Calculated properties

r²SCAN+rVV10 run on SnO monolayer/PtTe2 finished: unrelaxed work of separation = 0.232 J/m², spacing = 3.618 Å, work function of the contact = 4.412 eV, change of vacuum level on adding the sheet = -0.228 eV
HSE06 run on I-42d AgInS2(110) on Fd-3m Ge(110) (remark: not checked against measurements) finished: valence offset (film less substrate) = -1.40 eV, conduction offset (film less substrate) = -0.65 eV
r²SCAN+rVV10 run on tetragonal BaHfN2(001)/orthorhombic BaH2(001) finished: work of separation = 0.74 J/m², shortest distance across = 2.59 Å, interface dipole = -0.51 eV
r2SCAN run on crystalline IrPt gate on ZrO2, with 2 O/nm² at the interface (remark: a learned potential made the glass; this method failed its lab check) finished: effective work function = 5.274 eV